crystal; method; remark; thermochemical threshold energy at 0 K [eV]
gas-phase electron-impact dissociative ionization e + InCl2(NiPr2) → InCl(NiPr2)⁺ + Cl + 2e; r2SCAN-D4//ωB97X-D3(BJ); not checked against measurements; 10.39